With PBE, we obtain for a 2D slab of ZrTiTe4 (biaxial strain ε∥ = +1.5%) a density of states within about 0.2 eV of the Fermi level of 0.375 states/eV per atom.